Computed values

GGA-PBE gives Ac2O2(CN2) (Cmce, No. 64) a magnetic moment of 0.0 μ_B/atom.
r2SCAN+rVV10 gives RbBe2F5 (rubidium beryllium fluoride) (P31m, No. 157) a magnetic moment of 0.0 μ_B/atom.
r²SCAN predicts that KBH3 (R-3m, No. 166) has a magnetic moment of 0.0 μ_B/atom.
r²SCAN predicts that Sc3Mn3SiP2 (P-62m) has a magnetic moment of 0.9 μ_B/atom.
r²SCAN gives NbFeP (niobium iron phosphide) (Pnma, No. 62) a magnetic moment of 0.0 μ_B/atom.
r²SCAN gives ε-TiH2 (I4/mmm) a magnetic moment of 0.0 μ_B/atom.
GGA-PBE predicts that LiCu2Ge (Fm-3m) has a magnetic moment of 0.0 μ_B/atom.
r2SCAN+D4 predicts that AsTeCl (P63mc, No. 186) has a magnetic moment of 0.0 μ_B/atom.
r2SCAN+rVV10 predicts that Cs2SiSb2 (Ibam) has a magnetic moment of 0.0 μ_B/atom.
GGA-PBE gives TmCo2Ir2B4 (thulium cobalt iridium boride) (P42, No. 77) (remark: 4f moments left out) a magnetic moment of 0.0 μ_B/atom.
r²SCAN predicts that RaAl2Te4 (radium aluminum telluride) (Cccm, No. 66) has a magnetic moment of 0.0 μ_B/atom.
r²SCAN gives KCoO2 (I-42d) a magnetic moment of 0.0 μ_B/atom.
GGA-PBE gives IrSi3P3 (Cm) a magnetic moment of 0.0 μ_B/atom.
r2SCAN+U predicts that LiV4O4F (P21/m, No. 11) has a magnetic moment of 0.0 μ_B/atom.
GGA-PBE predicts that intermetallic ZrNiZn (P-62m, No. 189) has a magnetic moment of 0.0 μ_B/atom.
vdW-DF-cx gives TiSb2S5 (C2/m, No. 12) a magnetic moment of 0.0 μ_B/atom.